GeSiO4(100) [P2_1, #4], 4.4-Å-thick slab by GGA-PBEsol -> E_vac − E_CBM 4.14 eV
Ga2AlP3(100) [I-4m2, #119], 3.9-Å-thick slab by PBE+D3 -> E_vac − E_CBM 3.71 eV
Sb2STe2(010) [C2/m, #12], 8.3-Å-thick slab by revPBE+D3(BJ) -> E_vac − E_CBM 3.91 eV
SiO2, (100) film, about 13 Å thick, with S for the outermost O by GGA-PBE -> E_vac − E_CBM 3.70 eV